First-principles data

Crystal, Symmetry, Method, net magnetization [Bohr magnetons per atom]
tetragonal chromium(III) tantalate, I4_1md, r²SCAN, 0.0